Task: estimate the DFT (PBEsol) result for monoclinic K₂RbCsSe₆ in Cm.
Answer: Rb–neighbour distance averaged over the 7 closest atoms 3.429 angstrom and Cs–neighbour distance averaged over the 7 closest atoms 3.521 angstrom